First-principles data

With r²SCAN, we obtain for a neutral O interstitial in Ti4GaAlN2 in P-6m2 (32-atom cell) an electronic density of states near the Fermi level (within about 0.4 eV) of 0.403 states/eV per atom.